{"compound": "near-interface oxygen vacancy in a-Al2O3/a-InGaZnO4", "system": "0.4 angstroms inside the Al2O3 (amorphous) from interface 2", "method": "TASK", "remark": "one site in one model; a metastable level in HSE06; the same calculation in HSE06 missed its lab check", "Et − Ev (+1/0), a-InGaZnO4 [eV]": 1.83}
{"compound": "oxygen vacancy with incorporated sulfur near the interface of amorphous SiO2 on amorphous InGaZnO4, model 2", "system": "6.6 angstroms inside the InGaZnO4 (amorphous) from interface 1", "method": "HISS", "remark": "one site in one model; a metastable level in HSE06; the same calculation in HSE06 missed its lab check", "Et − Ev (+1/0), a-InGaZnO4 [eV]": 1.05}